Simulation summary

* stannite Cu2HgSiTe4, (103) facet: r²SCAN+rVV10 E_surf 0.53 J/m2
* tetragonal zirconium diantimonide (P4/nmm, tetragonal), (101) facet: r²SCAN E_surf 0.73 J/m2
* NaRhSeS (R3m), (10-17) surface: r²SCAN+rVV10 (remark: may be polar) E_surf 0.80 J/m2
* cubic Be2SiTa3 (Fd-3m, cubic), (311) facet: r²SCAN E_surf 2.55 J/m2
* rhombohedral Cd7Mg24PS31Tl (R3m, rhombohedral), (01-11) facet: r²SCAN (remark: may be polar) E_surf 0.81 J/m2
* monoclinic ordered CsGa0.5Al0.5Se2 (C2/c, monoclinic), (11-1) facet: r²SCAN E_surf 0.32 J/m2
* hexagonal CuGeNi (P63/mmc, hexagonal), (10-13) facet, spin-unpolarized: r²SCAN E_surf 1.11 J/m2
* CsVO2Cl2 (Pnma), (001) surface: r²SCAN+rVV10 E_surf 0.18 J/m2
* Cd23PtSe24 (P-1), (010) surface: r²SCAN (remark: perhaps lowered by a distortion) E_surf 0.42 J/m2
* Ti3SnN2 (P63/mmc), (20-21) surface: r²SCAN E_surf 1.41 J/m2
* orthorhombic copper(II) metavanadate (Pbcn, orthorhombic), (210) facet: r²SCAN+U+rVV10 E_surf 0.92 J/m2
* orthorhombic Al2Fe3 (Pmmm, orthorhombic), (150) facet: r²SCAN E_surf 1.92 J/m2
* rhombohedral ordered W1.5Mo1.5Al (R32, rhombohedral), (12-32) facet: r²SCAN E_surf 3.14 J/m2
* orthorhombic NiZr3 (Pnma, orthorhombic), (110) facet, spin-unpolarized: r²SCAN E_surf 1.74 J/m2
* hexagonal CSi3Ta2Zr3 (P63/mcm, hexagonal), (0001) facet: r²SCAN E_surf 2.54 J/m2
* orthorhombic CGaY3 (Pnma, orthorhombic), (101) facet: r²SCAN E_surf 1.23 J/m2